Calculated properties

r2SCAN+rVV10 predicts that C on S's site in stibnite Sb2S3 in Pnma (on the 4c site with 3 Sb neighbours at a mean 2.72 Å) has a closest carbon–sulfur distance, charge state +6 of 1.63 angstrom, a distance of the C atom from the lattice site, charge +6 of 2.75 angstrom, a closest carbon–sulfur distance, charge state +2 of 1.78 angstrom, a distance of the C atom from the lattice site, charge +2 of 2.89 angstrom, a closest carbon–antimony distance, charge state -2 of 2.19 angstrom and a distance of the C atom from the lattice site, charge -2 of 0.43 angstrom.